Simulation summary

Task: estimate the MACE-MPA-0 (machine-learned potential) result for tetragonal SnZnMn6N2 (P4/mmm, #123).
Answer: bulk modulus B 98 GPa